- bare Ge(100), with buckled dimers (p(2×2)), band of the Mo-O stretch of O bonded to Ge and Mo (one mode per cell) at the reacting site after the step MoO2Cl2 → MoO2Cl* + Cl*, 1.3 nm² cell: rev-vdW-DF2 (remark: not checked against measurements; the product may have lower forms) infrared intensity (per cell, field normal to the surface) 0.5 km/mol
- Al (Fm-3m), randomly placed Sn atoms on Al sites, 5.8 per 100 lattice sites: PBEsol typical distance from Sn to the nearest Sn 3.66 Å, typical distance from Sn to the nearest Al 2.89 Å, typical distance from Al to the nearest Al 2.80 Å
- zinc-blende indium phosphide (F-43m), missing P atom adjacent to Se at the P position, charge +1, spin 1/2, about C1 symmetry, nucleus: In with 4 P at 2.55 to 2.57 Å, 8.4 Å from the atom with the most spin: PBEsol on HSE06 geometries (remark: this charge is never the stable one) net spin on the atom (in its Voronoi cell) 0.017 electrons
- reaction Rh(EtCp)(cod)* → Rh(cod)* + (EtCp)* on Rh(211) precovered with 7.9 O per nm², 1.78 nm² cell, cod: 1,5-cyclooctadiene: optB88-vdW//rev-vdW-DF2 (remark: the same calculation in rev-vdW-DF2 missed its lab check on clean surfaces' barriers; any barrier to entering the layer is left out) energy of the transition state relative to the gas-phase reactant -0.85 eV
- H-terminated Si(100)-(2×1) (one H per dimer atom), F atom (in C5HCuF6O2; bonded to C; one of 6 alike) of the adsorbed product of the step Si-H* + Cu(hfac)2 → Si-Cu(hfac)* + Hhfac, 0.85 nm⁻² coverage: HSE06 ΔSCF on r2SCAN+rVV10 geometries (remark: its lab check passed, but had no case like this; the product may have lower forms) core-level F 1s binding energy (from the vacuum level of the adsorbate-free surface, calibrated to one measured line) 692.73 eV
- SiO2(101) (α-cristobalite, 4.9 single silanols/nm²), band of the O-H stretch of hydrogen-bonded OH bonded to Hf and Si (one mode per cell) at the reacting site before the step O-HfBr3* + NH3 → O-HfBr2(NH2)* + HBr (earlier: HfBr4 binds at O-H and loses Br as HBr), cell area 1.6 nm²: r2SCAN+rVV10 (remark: not checked against measurements) infrared intensity (per cell, field normal to the surface) 1.3 km/mol
- reaction Ru(dmpd)2* → Ru(CH3C(CH)CHC(CH2)CH3)(dmpd)* + H* on Ru(10-15) precovered with 1.2 dmpd per nm², 1.69 nm² cell, dmpd: 2,4-dimethylpentadienyl: harmonic transition-state theory on RPBE//rev-vdW-DF2 (remark: may be too fast, as any rise to the separated fragments isn't counted) log10 of the reaction probability per collision from the gas (300 °C, if the layer doesn't block it) -14.7
- reaction 1/2 [ScBr3]2(g) + 5/2 SiH3N(CH3)2(g) → ScSi(s) + 5/2 CH3NCH2(g) + 3/2 SiBr2(g) + 5 H2(g): ωB97M(2) with measured sublimation enthalpies and rev-vdW-DF2's formation energy of the solid (remark: the same calculation in ωB97M-V missed its lab check) reaction enthalpy at 298 K 6.84 eV
- the reaction 3 MoO2Br2(g) + 8 HCOOH(g) → Mo(s) + 2 MoOBr3(g) + 8 CO2(g) + 4 H2(g) + 4 H2O(g): RPBE//rev-vdW-DF2 (remark: this method missed its lab check, putting depositions too far uphill) electronic reaction energy -0.14 eV, reaction free energy with each gas at 1 bar (200 °C) -5.01 eV, reaction free energy with each gas at 1 bar (300 °C) -5.86 eV, reaction free energy with each gas at 1 bar (400 °C) -6.72 eV
- HZO (Pc), Y at the Zr position adjacent to N at the O position, polar orthorhombic phase, Hf and Zr in alternate (001) planes, charge +2, on the O site with 2 Hf at 2.04 to 2.13 Å and 1 Zr at 2.17 Å, atom: Hf with 6 O at 2.08 to 2.22 Å and 1 N at 2.27 Å, 2.2 Å from the defect: r2SCAN Bader charge of Hf (ground state) 2.61 e, change in the Bader charge of Hf (from the perfect crystal) -0.05 e
- hydroxylated α-Al2O3(0001) with a bridging OH density of 15.3 nm⁻², band of the bend of OH bonded to two Al (mixed with the bend of OH bonded to two Al and Mo; the 2nd highest in wavenumber of 3 such; 5 modes per cell) at the reacting site after the step O-H* + O-MoF5* → (O)2MoF4* + HF (earlier: MoF6 binds at O-H and loses F as HF), cell area 1.4 nm²: PBEsol (remark: such values missed their lab check in r2SCAN+rVV10; the product may have lower forms) harmonic wavenumber (intensity-weighted mean) 923 cm-1
- 4H-silicon carbide, Mg at the Si position adjacent to Ga at the Si position, 4H polytype, charge -1, spin 1, on the hexagonal site of Si and the quasi-cubic site of Si, about C1 symmetry, nucleus: Ga with 4 C at 1.98 to 1.99 Å, part of the defect, 1.98 Å from the atom with the most spin: r2SCAN on HSE06 geometries (remark: the ground state is unsure) quadrupole coupling eQVzz/h of ⁶⁹Ga 7.28 MHz, net spin on the atom (in its Voronoi cell) 0.003 electrons
- elementary step Nb(CH3)3Cl2(ads) + H(ads) → Nb(CH3)3Cl(ads) + HCl(ads) on Si-terminated NbSi2(10-12) at a precoverage of 9.8 H nm⁻², surface cell area 1.53 nm²: harmonic transition-state theory on r2SCAN+rVV10//rev-vdW-DF2 (remark: the same calculation in rev-vdW-DF2 missed its lab check on clean surfaces' barriers; the layer rearranges into a higher form than its reference, and a lower one may exist; the barrier may be too low, as DFT didn't follow the whole path; DFT didn't follow the whole path; may be too fast, as any rise to the separated fragments isn't counted) log10 of the forward rate constant in s⁻¹ (200 °C, per site at unit coverages) -5.0, log10 of the forward rate constant in s⁻¹ (300 °C, per site at unit coverages) -1.7, log10 of the forward rate constant in s⁻¹ (400 °C, per site at unit coverages) 0.6
- amorphous In-Ga-Zn oxide (In:Ga:Zn = 1:4:1), O atom (bonded to 1 In and 2 Ga at 1.85 to 2.11 Å) (the higher in coupling of 2 such), defect-free, quenched sample 7: HSE06 on r2SCAN geometries (remark: such values missed their lab check; a learned potential made the glass) quadrupole coupling C_Q of ¹⁷O 5.84 MHz
- gas-phase ion-pair formation e⁻ + Sc(NH2)(OiPr)2 → Sc(OiPr)2⁺ + NH2⁻ + e⁻: B2GP-PLYP-D3(BJ)//ωB97X-D3(BJ) (remark: not checked against measurements) thermochemical threshold energy at 0 K 9.10 eV
- bare Co(0001), surface Co atom (bonded to H and 9 Co, and to P of the adsorbate; 0.1 Å above the adsorbate-free surface's top heavy atom) beside intact adsorbed PH3, coverage 1.19 per nm²: r2SCAN on r2SCAN+rVV10 geometries (remark: at best metastable, as a reacted form is lower) Bader charge of Co (ground state) -0.06 e, Bader charge of Co (with the core hole, counting its charge) -0.11 e, local spin moment of Co (ground state) 1.34 μB, local spin moment of Co (with the core hole) 0.30 μB
- gaseous MoF4(OH), name: tetrafluoro(hydroxo)molybdenum: G0W0@ωB97X-D3(BJ)//ωB97X-D3(BJ) (remark: not checked against measurements) binding energy of occupied level 19 (counted from the highest, with levels of like energy grouped) 37.5 eV
- beta-Si3N4 (P63/m), C on N's site next to Si on N's site, charge +1, spin 1/2, on the N site with 3 Si at a mean 1.73 Å and the N site with 3 Si at a mean 1.73 Å, about C1 symmetry, nucleus: N with 3 Si at 1.69 to 1.75 Å, 3.04 Å from the atom with the most spin: HSE06 (remark: this charge is never the stable one) isotropic ¹⁴N hyperfine coupling a 19.0 MHz, axial ¹⁴N hyperfine coupling b (A∥ = a + 2b) 4.99 MHz, quadrupole coupling eQVzz/h of ¹⁴N -1.76 MHz, field-gradient asymmetry η 0.08, net spin on the atom (in its Voronoi cell) 0.091 electrons, net s spin on the atom (in its PAW sphere) 0.007 electrons
- layered hexagonal Al0.67Sc0.33N (flatness imposed) with an As content of 4.17% on the anion sublattice, stress-free, Al32Sc16N46As2 SQS supercell, one configuration: PBEsol (remark: not checked against measurements) energy relative to the wurtzite phase 107.8 meV per formula unit
- CuCl2 (bulk) (C2/m), etch reaction CuCl2(s) + iPrOH(g) → CuCl(OiPr)(g) + HCl(g): HSE06-D3(BJ)//r2SCAN+rVV10 (remark: only r2SCAN+rVV10 has a lab check's verdict) overall reaction energy per atom removed 2.72 eV
- luzonite Ga3AlAs4 (P-43m), Nb on Al's site, an ordered alloy: DD-RSH-CAM distance from the Nb atom to its nearest neighbour, As (charge +2) 2.47 Å, displacement of the Nb atom from the lattice site (charge +2) 0.03 Å, distance from the Nb atom to its nearest neighbour, As (charge +1) 2.50 Å, displacement of the Nb atom from the lattice site (charge +1) 0.02 Å, distance from the Nb atom to its nearest neighbour, As (charge 0) 2.53 Å, displacement of the Nb atom from the lattice site (charge 0) 0.01 Å
- NbAl3 (I4/mmm), Ag on Nb's site: r2SCAN (remark: not checked against measurements) solution energy (against bulk Ag and bulk Nb) 2.78 eV
- zircon-type hafnium silicate, Y at the Hf position adjacent to Si on the Hf site, charge 0, spin 1/2, about Cs symmetry, nucleus: Y with 8 O at 2.20 to 2.50 Å, part of the defect, 2.5 Å from the atom with the most spin: r2SCAN on HSE06 geometries (remark: a lower, rearranged state exists; the isotropic part lacks core polarization) isotropic ⁸⁹Y hyperfine coupling a 3.01 MHz, axial ⁸⁹Y hyperfine coupling b (A∥ = a + 2b) -0.08 MHz
- gold (Fm-3m), solute Mo atoms: RPBE on r2SCAN geometries (remark: the same calculation in r2SCAN missed its lab check on differences between solutes) equilibrium activation energy of diffusion by vacancies, from its most stable site 1.46 eV
- the reaction 5/2 Zr(CH3O)(MeCp)2(CH3)(g) + Si2Cl6(g) → ZrSi2(s) + 3/2 ZrCl4(g) + 5 cyclo[C(CH2)CHCHCHCH](g) + 5/4 C2H2(g) + 5/2 CO(g) + 35/4 H2(g): optB88-vdW//rev-vdW-DF2 (remark: this method missed its lab check, putting depositions too far uphill) electronic reaction energy 17.76 eV, reaction free energy with each gas at 1 bar (200 °C) 5.18 eV, reaction free energy with each gas at 1 bar (300 °C) 3.05 eV, reaction free energy with each gas at 1 bar (400 °C) 0.90 eV
- BP on WSSe in AbA Ba stacking, WSSe ordered S-W-Se from the bottom, stacking order: bottom → top, anions: uppercase, in-plane lattices: strained to match: rev-vdW-DF2 (remark: not checked against measurements) calculated band gap 0.8 eV
- Si dangling bond (backed by two C and one N) with B substituted for the Si, near the interface of nitrided SiO2 on 4H-SiC(11-20), d = 0.7 Å into 4H-SiC from interface 1: r2SCAN (remark: one site in one model; shallow levels aren't counted) stable charge across the gap of 4H-SiC 0.00 e
- amorphous In-Zn oxide (In:Zn = 5:1), Zn atom (bonded to 4 O; 3.99 Å from the defect) at an O vacancy (charge 0; the missing O was bonded to 3 In and 1 Zn; nearest metals In at 2.0 Å, In at 2.2 Å, In at 2.5 Å, Zn at 3.3 Å and In at 3.5 Å): r2SCAN (remark: not checked against measurements; a learned potential made the glass; it may ionize in a larger cell; with the core hole its sign may differ) initial-state Zn 1s binding-energy shift (relative to its element's mean in the defect-free film) 0.14 eV, initial-state Zn 1s binding-energy shift (relative to the same atom without the defect) 0.05 eV
- zinc-blende gallium phosphide (F-43m), O at the P position adjacent to Cd at the Ga position, charge -1, spin 1/2, about C3v symmetry, nucleus: Ga with 1 O at 2.05 Å and 3 P at 2.38 to 2.40 Å, with the most spin, mean of 3 alike: PBEsol on HSE06 geometries (remark: this charge is never the stable one; probably depends on the cell's size; the isotropic part lacks core polarization) isotropic ⁶⁹Ga hyperfine coupling a 556 MHz, axial ⁶⁹Ga hyperfine coupling b (A∥ = a + 2b) 15.6 MHz
- the gas-phase ligand exchange W(CH3)6 + Si2H6 → WH(CH3)5 + CH3SiH2SiH3: PBE0-D3(BJ)//ωB97X-D3(BJ) (remark: not checked against measurements) reaction enthalpy at 298 K -48.2 kJ/mol
- P63mc ZnO containing 2.6×10²¹ cm⁻³ of Ti_Zn substitutional defects (6.25% of Zn sites), neutral dopant superlattice, lattice fixed at the undoped r2SCAN value, Cs site, without SOC: LAK on r2SCAN geometries (remark: not checked against measurements; another form is close in energy, and other methods may prefer it) mean energy of the lowest majority-spin Ti d level in the conduction band (above the valence band edge) 2.64 eV, bottom of the lowest majority-spin Ti d level in the conduction band (above the valence band edge) 2.52 eV, top of the lowest majority-spin Ti d level in the conduction band (above the valence band edge) 2.73 eV, filling of the lowest majority-spin Ti d level in the conduction band 100 %, share on Ti of the lowest majority-spin Ti d level in the conduction band 82 %
- a-HfO2 functionalized with OH at 6.7 groups/nm², Mo atom (in a molecule with no bond to the surface; bonded to 6 C) of intact adsorbed Mo(CO)6, 0.84 nm⁻² coverage: PBEsol ΔSCF on r2SCAN+rVV10 geometries (remark: its lab check passed, but had no case like this; one small patch, and a learned potential made the glass; its calibration, in a metal, may not carry over; less sure for a transition metal in a compound) core-level Mo 3d5/2 binding energy (from the vacuum level of the adsorbate-free surface, calibrated to one measured line) 233.87 eV